| formula | system | functional | remark | initial-state Ga 1s binding-energy shift (relative to its element's mean in the defect-free film) [eV] | initial-state Ga 1s binding-energy shift (relative to the same atom without the defect) [eV] |
|---|---|---|---|---|---|
| amorphous InGaO_x (In/Ga = 1/5) | Ga atom (bonded to 4 O; 2.23 Å from the defect) at interstitial H (charge -1; as H on metal; nearest metals Ga at 1.5 Å, Ga at 2.2 Å, Ga at 2.6 Å, Ga at 3.2 Å and Ga at 3.3 Å) | r2SCAN meta-GGA | not checked against measurements; a learned potential made the glass; usually not the lowest form at this charge; without the cell's charged background, about 0.2 eV higher per unit of positive charge; with the core hole its sign may differ | 0.02 | 0.17 |